{"formula": "TiCa2O4", "sg": "Fddd, orthorhombic", "case": "neutral calcium monovacancy (V_Ca), pure-element reservoirs, 28-atom supercell", "xc": "HSE06", "remark": "doubtful: it includes the strain energy of another functional's geometry", "energy of formation [eV]": 10.6}
{"formula": "Mo6Ti", "sg": "Fmmm, orthorhombic", "xc": "MACE-MPA-0 (machine-learned potential)", "E_form [eV atom⁻¹]": 0.0}